Compound & Symmetry & Case & Theory & Density of electronic states g(E) within roughly 0.4 eV on either side of the Fermi level [states/eV per atom] \\
\hline
MgLaSb$_{2}$ & P4/nmm & neutral V$_{La}$ defect, cell size N$_{atoms}$ = 64 & PBEsol & 0.458 \\